DFT results

1. reaction Ir(MeCp)(chd)* + O* → Ir(chd)* + cyclo[C(CH3)(O)CHCHCHCH]* on Ir(211), chd: 1,3-cyclohexadiene: harmonic transition-state theory on r²SCAN+rVV10//rev-vdW-DF2 (remark: the same calculation in rev-vdW-DF2 missed its lab check on barriers; the saddle is only one stage's, and another may be higher; a much lower path may exist; DFT didn't follow the whole path) base-10 logarithm of the per-site forward rate constant in s⁻¹ at 200 °C and unit coverages -31.9, base-10 logarithm of the per-site forward rate constant in s⁻¹ at 300 °C and unit coverages -23.9, base-10 logarithm of the per-site forward rate constant in s⁻¹ at 400 °C and unit coverages -18.3, log10 of the reverse reaction rate per site in s⁻¹ at unit coverages and 300 °C -27.7
2. gas-phase dissociative ionization e⁻ + SiH2(nBu) → SiH(nBu)⁺ + H + 2 e⁻: B2GP-PLYP-D3(BJ)//ωB97X-D3(BJ) (remark: not checked against measurements) 0 K thermochemical threshold energy 10.32 eV
3. gas-phase reaction SbI3 + NH3 → SbI2(NH2) + HI: ωB97M-V imaginary frequency of the transition state (absolute value) 281 1/cm, d(N-H) of the breaking bond in the transition state 1.604 Å, d(Sb-I) of the breaking bond in the transition state 3.802 Å, interatomic distance between iodine and hydrogen in the transition state, for the bond that forms 1.724 Å, interatomic distance between antimony and nitrogen in the transition state, for the bond that forms 2.065 Å
4. hydroxylated bixbyite In2O3(111) surface with 3.4 bridging OH/nm², band of the O-H stretch of weakly hydrogen-bonded OH bonded to three In (the lower in wavenumber of 2 such; one mode per cell) at the reacting site after the step O-H* + HfCl4 → O-HfCl3* + HCl, lateral cell size 1.8 nm²: rev-vdW-DF2 (remark: the product may have lower forms) ⟨d⟩ of the stretching bonds 0.988 Å
5. a shorted capacitor of polar (Pca21) Hf0.5Zr0.5O2 (001) between Ti-ended TiN(111) electrodes, 8 cation planes thick, ordered alloy, rock-salt TiN strained to fit the film, abrupt single-domain model, polarization counted from cubic fluorite, with 1/6 O removed for each outermost cation at its top interface, polarized away from the top interface: PBEsol on r²SCAN+rVV10 geometries (remark: not checked against measurements; the film became distorted at an interface; the reference film became distorted at an interface; includes any change in the interface's reconstruction) uncorrected energy cost of removing oxygen from the stoichiometric interface, with O2 at 0 K as reference 5.53 eV per O removed
6. zinc-blende gallium monophosphide, nearest-neighbor N_P–H_i pair, ground-state configuration in each charge state: r²SCAN (remark: not checked against measurements) defect relaxation volume for q = 0 -6.5 Å3, strain derivative of the formation energy in charge state 0 under tensile biaxial strain in the (001) plane 41 meV/%, rate of change of the formation energy with uniaxial-stress tensile strain along [110], q = 0, lowest value over orientations -28 meV/%, highest slope of formation energy vs. tensile strain among defect orientations, uniaxial stress along [110], charge 0 68 meV/%
7. Mg cluster with 3 atoms on W(110), lowest-energy geometry found, no chemical reaction with the support: r²SCAN+rVV10 (remark: this method missed its lab check; a much lower form may have been missed) island binding energy per atom with respect to well-separated adatoms (> 0 if bound) 0.04 eV, energy cost of splitting off one atom as an isolated adatom 0.09 eV, per-atom energy with the bulk metal as zero -0.65 eV, binding energy per atom relative to free atoms (positive = bound) 2.47 eV
8. gas-phase reaction GeH3Br → GeH3 + Br: PBE0-D3(BJ) bond dissociation enthalpy (BDE) at 298 K 340.0 kJ mol⁻¹, ΔS of reaction at T = 298 K and p = 1 bar 129 J/(mol K)
9. pristine Mo(110), MoCl5 adsorbed on a full inhibitor layer of 1,2,4-triazole (bound by triazole → C2H3N3*; 2.6 per nm²), less one molecule per cell,, lateral cell area: 1.54 nm²: transition-state theory on r²SCAN+rVV10 (remark: not checked against measurements; with estimated vibrations) activation energy of non-dissociative desorption at 400 °C (Arrhenius) 7.07 eV, log10 of the pre-exponential factor for molecular desorption in s⁻¹ at 400 °C 18.1, log10[k_des,mol (s⁻¹)] at 250 °C -50.1, log10[k_des,mol (s⁻¹)] at 400 °C -34.9, log10[k_des,mol (s⁻¹)] at 550 °C -25.2
10. neutral Zn atom interacting with a neutral Ba atom in vacuum, lowest state found, head-on (180° c.m. scattering), c.m. energies: scalar-relativistic MP2 (remark: not checked against measurements) distance of closest approach at 1000 eV 0.652 Å, distance of closest approach at 3000 eV 0.4634 Å
11. amorphous gallium zinc oxide with an atomic Ga:Zn ratio of 5:1, Ga atom (bonded to 4 O at 1.79 to 1.88 Å), pristine, quenched model 1: HSE06 on r²SCAN geometries (remark: such values missed their lab check; a learned potential made the glass; the sign means little, as η is near 1) ⁷¹Ga NMR quadrupolar coupling parameter C_Q -16.4 MHz
12. surface reaction SiHOH_ads → OH_ads + SiH_ads on tetragonal MoSi2(112), Si termination: harmonic transition-state theory on r²SCAN+rVV10//rev-vdW-DF2 (remark: the same calculation in rev-vdW-DF2 missed its lab check on barriers) log10(k_1/s⁻¹), forward step, T = 200 °C 7.6, log10(k_1/s⁻¹), forward step, T = 300 °C 8.5, log10(k_1/s⁻¹), forward step, T = 400 °C 9.1
13. MoSe2(1L)/Ga2Se3(1L) stack (polar Ga2Se3, α-In2Se3 prototype), 2×2 MoSe2 on the octahedral side of a √3×√3 polar layer strained to match, 30° twist, P away from MoSe2: rev-vdW-DF2 (remark: not checked against measurements) VBM relative to the vacuum level above -5.544 eV, energy of the conduction band bottom with the top-side vacuum level set to zero -5.086 eV
14. gas-phase dissociative attachment (e + Sc(SiH3)3 → SiH3 + Sc(SiH3)2⁻): ωB97M-V//ωB97X-D3(BJ) (remark: not checked against measurements; a ground state's spin is unsure; spin-contaminated) 0 K thermochemical threshold energy 0.69 eV
15. gaseous Cr(CO)6, from the crystal with space group Pnma, 4 formula units per primitive cell: rev-vdW-DF2 total dipole moment μ_tot 0.00 D, harmonic wavenumber of the lowest-frequency vibrational mode 55 1/cm, mean Cr–C bond distance 1.897 Å
16. amorphous gallium zinc oxide with an atomic Ga:Zn ratio of 1:5, Ga atom (bonded to 4 O at 1.83 to 1.89 Å) (the higher in coupling of 2 such), pristine, quenched model 2: LAK on r²SCAN geometries (remark: such values missed their lab check; a learned potential made the glass) ⁷¹Ga NMR quadrupolar coupling parameter C_Q 21.1 MHz